DFT results

Within PBEsol, KTlCu₂BrCl₃ [P1] is found to have a longitudinal wave velocity of the polycrystalline aggregate of 2.091 km/s, a transverse elastic wave velocity in the polycrystal of 1.044 km/s and a Debye temperature from elastic wave velocities of 116.5 K.
Within LDA, Cs2InGaSe4 [C2] is found to have a longitudinal wave velocity of the polycrystalline aggregate of 2.365 km/s, a transverse elastic wave velocity in the polycrystal of 1.257 km/s and a Debye temperature from elastic wave velocities of 130.3 K.
Within PBEsol, Sr₄NiPtZn₂N₂ [I4/mmm] is found to have a longitudinal wave velocity of the polycrystalline aggregate of 4.258 km/s, a transverse elastic wave velocity in the polycrystal of 2.329 km/s and a Debye temperature from elastic wave velocities of 279.6 K.
Within PBEsol, HfPdIn [Cmcm] is found to have a longitudinal wave velocity of the polycrystalline aggregate of 4.027 km/s, a transverse elastic wave velocity in the polycrystal of 1.946 km/s and a Debye temperature from elastic wave velocities of 245.8 K.
Within PET-OMat-S (machine-learned potential), In₂GaBP₃Sb [Amm2] is found to have a longitudinal wave velocity of the polycrystalline aggregate of 4.829 km/s, a transverse elastic wave velocity in the polycrystal of 2.674 km/s and a Debye temperature from elastic wave velocities of 312.3 K.
Within PBEsol, Sc₂Te₂Se [Cc] is found to have a longitudinal wave velocity of the polycrystalline aggregate of 4.187 km/s, a transverse elastic wave velocity in the polycrystal of 2.207 km/s and a Debye temperature from elastic wave velocities of 244.1 K.
Within PBEsol, Ba₂Y₂Ag₂S₂Te₃Se [Cm] is found to have a longitudinal wave velocity of the polycrystalline aggregate of 3.789 km/s, a transverse elastic wave velocity in the polycrystal of 2.175 km/s and a Debye temperature from elastic wave velocities of 239.3 K.
Ba₂NbSnO₆ [Fm3̄m] was studied in MACE-MPA-0 (machine-learned potential), where its longitudinal wave velocity of the polycrystalline aggregate equals 5.244 km/s, its transverse elastic wave velocity in the polycrystal equals 3.308 km/s and its Debye temperature from elastic wave velocities equals 440.9 K.